DFT results

compound, space group, system, theory, remark, result
oxygen vacancy near the a-Al2O3/a-SiO2 interface, -, "2.1 Å into the amorphous Al2O3 from interface 1, total charge 0, reaction: the O vacancy + H2 → 2 H on its cations", r2SCAN, one path at one site in one model; not checked against measurements, reaction energy (negative = exothermic) -1.73 eV
amorphous InGaZnO_x (In/Ga/Zn molar ratio 1/2/1), -, "O atom (bonded to 3 Ga; 2.88 Å from the defect) at an O vacancy holding one H (charge -1; as H on metal; the missing O was bonded to 1 In and 2 Ga; nearest metals Ga at 1.7 Å, Ga at 2.1 Å, Ga at 2.5 Å, In at 3.2 Å and In at 3.4 Å)", LAK on r²SCAN geometries, "such values missed their lab check; a learned potential made the glass; metals trap two of the electrons, and in HSE06 such forms are almost never as stable as charge +1; includes a lasting rearrangement of the glass", ¹⁷O QCC (C_Q) 5.10 MHz
an extra Rh atom in amorphous SiBCN with 8% H, -, Fermi level at mid-gap, DD-PBE0 on r²SCAN geometries, not checked against measurements; the glass is a bond-switching model; no lower charge was tried; the guest binds to a flaw of the glass in some cells; charge or spin leaves the guest in some cells, equilibrium charge state 1 e
CoSi2, Fm-3m, "randomly placed Si vacancies, 12.1 per 100 lattice sites, or 18% of the Si sites, begun with parallel moments", LDA on PBEsol geometries, "the lattice partly rebuilt itself on relaxing; a cell changed shape, which a film might not allow; not fully relaxed", magnetic moment magnitude averaged over atoms 0.00 Bohr magnetons; maximum absolute atomic magnetic moment 0.00 Bohr magnetons